DFT results

Formula & Space group & System & Theory & Remark & Total magnetic moment per atom [μB per atom] & measured \\
\hline
AlCuFe & P4/nmm, #129 & up-up-down-down spin configuration & PBEsol+SOC & - & 0.0 & - \\
Ir2FeHf3 & P4/mmm, #123 & with the lattice vectors of Hf3FeCo2 & DFT-r2SCAN & doubtful & 0.3 & - \\
NiIrFeV & Pmmm, #47 & (001) in-plane biaxial strain of +0.5% & DFT-r2SCAN & doubtful & 0.4 & - \\
Ni3PdFe & Cmcm, #63 & - & SOGGA & - & 1.0 & - \\
Pd3CoPtNi7 & Pmm2 & - & DFT-HSE06 & - & 0.8 & - \\
TiMnSb2 & P-3m1, #164 & UUD spin structure & DFT (LDA) & - & 0.2 & - \\
URhSb & F-43m & - & DFT-PBEsol & - & 0.7 & - \\
La2NiGaO6 & C2/m & spins alternating (010) planes & DFT-PBEsol & - & 0.0 & - \\
AlB2-type MnB2 & P6/mmm, #191 & under +3.38% shear between [1-100] and [0001] & DFT-HSE06 & - & 0.0 & unstrained MnB2 (P6/mmm): saturation moment per atom = 0.19 μB (per Mn atom, corrected for Mn3B4 impurity) \\
Sn2NiMgO6 & R3, #146 & - & DFT-r2SCAN & - & 0.2 & - \\
BaSr2FeO5 & Immm & spins ferromagnetic & WC & doubtful: the k-mesh, or the interpolation on it, may be too coarse & 0.3 & - \\
Pd5Co & R32, #155 & (0001) in-plane biaxial strain of -2% & DFT (LDA) & - & 0.6 & - \\